Calculated properties

[rev-vdW-DF2] *CH₃CH₂OH → *CH₃CHOH + *H over Ir(111) (remark: not checked against measurements): surface reaction energy ΔE, each adsorbate in its own cell = -0.24 eV
[RPBE + Boltzmann transport with electron-phonon scattering] L12 LaTl3 (Pm-3m) (remark: the same calculation in r2SCAN missed its lab check): phonon contribution to the electrical resistivity at 295 K = 25.2 μΩ·cm, electron mean free path at 295 K, ρλ/ρ_ph = 5.41 nm
[ωB97X-D3(BJ)] homogeneous gas reaction in which In(CH₃)₃ and AlH₃ swap ligands to yield InH(CH₃)₂ and AlH₂(CH₃): first reactant's reacting In–C bond length = 2.15 angstrom, In-C Mayer BO (reacting bond, reactant 1) = 1.03, q(In) (Hirshfeld, reactant 1) = 0.60 e, Al–H interatomic distance for the bond undergoing reaction in the second reactant = 1.59 angstrom, Al–H Mayer bond order in the second reactant (reacting bond) = 0.95, q(Al) (Hirshfeld, second reactant) = 0.49 e
[ωB97M-V/SMD//B3LYP-D4] second transition state in the aqueous cleavage of the Si-Si bond of SiH-Si under the dimer of a nine-atom cage cut from Si(100) and capped with H (a cluster model of silicon) by OH⁻, 3 further explicit waters, etchant at 1 mol/L, associative path; at this point: Si-Si breaks: Wiberg bond index (WBI) for the Si-Si bond to the departing group = 0.26, partial charge on the central Si from IAO population analysis = 0.62 e, net atomic charge of the leaving Si from IAO population analysis = -0.22 e
[ωB97M-V/SMD//B3LYP-D4 with no outer waters] the aqueous conversion of [VOCl(OH)(H2O)2] (distorted trigonal bipyramidal, doublet) to [VOCl(OH)(H2O)3] (octahedral, doublet), balanced by liquid water (remark: not checked against measurements): standard free energy change ΔG° at 25 °C = 11.7 kJ mol⁻¹
[PBEsol on r²SCAN+rVV10 geometries] substrate-free HfO₂ film 6 cation layers thick, cut parallel to the (100) plane of the monoclinic P21/c crystal, with 1 HCl taken up on each face per 27 Å² cell (remark: not checked against measurements): surface energy σ (mean of both faces, relative to the crystal and free HCl at 0 K) = 0.68 J/m², ΔE vs. bulk m-phase (P21/c) and free HCl at 0 K = 193.2 meV per cation, adsorption energy per HCl relative to the bare film (negative if favorable) = -1.923 eV
[rev-vdW-DF2] the reaction Ta(HBr)NBr4* → TaNBr4* + HBr* on N-terminated ε-TaN(10-11) (remark: the barrier may be too low, as DFT didn't follow the whole path): tantalum-bromine distance in the activated complex (bond being broken) = 3.63 angstrom, magnitude of the imaginary vibrational wavenumber at the saddle point, slab kept rigid = 45 cm^-1, net adsorbate charge at the transition state from Bader analysis = -1.45 e, ZPE(TS) − ZPE(reactant state) = -0.03 eV
[DD-PBE0] one N atom replacing one O atom in a-InGaZnO₄ at a reduced density of 5.24 g/cm³, at an O site originally bonded to Ga at 1.91 Å, Zn at 1.95 Å, In at 2.17 Å (remark: a learned potential made the glass; not checked against measurements, and a related check on crystals missed; one site in one model): reaction energy E_r for occupying the vacant O site from ½N₂ (charge state going from 0 to -1, electron chemical potential at the CBM, negative if downhill) = -0.98 eV, reaction energy E_r for occupying the vacant O site from ½N₂ (charge state going from +2 to -1, electron chemical potential at the CBM, negative if downhill) = -2.94 eV
[GGA-PBEsol] Sn at the coincidence interface of Cu(111) with Si-terminated 3C-SiC(111), one solute atom per 0.72 nm², matched at 13:9 surface cells, rotated by 13.9°, SiC strained by -1.4% and -1.4% (remark: the same calculation in r2SCAN missed its lab check; an idealized interface, with no sites tried inside the SiC; the conductor would break within itself first; includes a transfer of charge that parted faces wouldn't have): ΔW_sep per solute atom (Rice-Wang), solute on the SiC fracture surface, negative for embrittlement = -1.88 eV
[HSE] HfSiO₄ (hafnium orthosilicate) (I4₁/amd, tetragonal), substitutional N impurity at the O site (N(O)), in its lowest form at each charge (remark: not checked against measurements): defect relaxation volume for q = 0 = 2.6 Å3
[rev-vdW-DF2] CH₃N(CH)CH₂CN(CH)CH₃* on Al/Co-terminated CoAl(110): sum of net atomic Bader charges over the adsorbate = -1.42 e, work function change upon adsorption at one adsorbate per 0.91 nm² = -1.70 eV, highest harmonic wavenumber of the adsorbate = 3054 cm^-1
[a collision-limit estimate on ωB97M-V//PBE0-D3(BJ)] the gas-phase reaction NbFCl4 → NbCl4 + F (remark: not checked against measurements): upper bound on log10(k∞/s⁻¹) at 200 °C = -29.8, upper bound on log10(k∞/s⁻¹) at 300 °C = -21.6, upper bound on log10(k∞/s⁻¹) at 400 °C = -15.9
[r²SCAN on r²SCAN+rVV10 geometries] pristine Cu(111), F atom (bonded to C; F-C 1.35 Å; one of 2 alike) of intact adsorbed hexafluorobutadiene, coverage 1.14 per nm²: F Bader charge (ground state) = -0.67 e, final-state Bader charge of F, including the core-hole charge = 0.01 e, ΔN_Bader of the adsorbate (core-hole state minus ground state, overestimates charge transfer) = 0.60
[transition-state theory on r²SCAN+rVV10] NH₂/OH/NH-terminated amorphous Si₂N₂O (1.7, 3.4 and 3.4 groups/nm², respectively), reaction BuSH → SBu* + H* (by S-H scission, opening one of the surface's Si-N bonds; BuSH = butanethiol), 1.18 nm² cell, gas at 10 Pa (remark: this method missed its lab check on sticking probabilities; its edge-sharing tetrahedra may be unusually reactive; one patch of a glass that a learned potential made; the product can fall back, so it assumes a further step that takes 1 s; the slab has a lower form; with estimated vibrations): common logarithm of the net per-site reaction rate in s⁻¹ at 150 °C, competition from other reactions ignored = -11.8, common logarithm of the net per-site reaction rate in s⁻¹ at 250 °C, competition from other reactions ignored = -9.8, common logarithm of the net per-site reaction rate in s⁻¹ at 350 °C, competition from other reactions ignored = -8.8, common logarithm of the net per-site reaction rate in s⁻¹ at 450 °C, competition from other reactions ignored = -9.3
[ωB97X-D3(BJ)] gaseous RuCl3, name: ruthenium trichloride: mode 1 harmonic frequency (6 modes sorted low to high) = 83 cm^-1, mode 2 harmonic frequency (6 modes sorted low to high) = 89 cm^-1, mode 3 harmonic frequency (6 modes sorted low to high) = 110 cm^-1, mode 4 harmonic frequency (6 modes sorted low to high) = 388 cm^-1, mode 5 harmonic frequency (6 modes sorted low to high) = 435 cm^-1, mode 6 harmonic frequency (6 modes sorted low to high) = 444 cm^-1
[RPBE//rev-vdW-DF2] Sc5Cl8 (C2/m) (remark: has imaginary modes; open d shells are described poorly without a U; only collinear orders in a small cell were searched): net moment m per formula unit = 0.43 μ_B, maximum on-site magnetic moment = 0.33 μ_B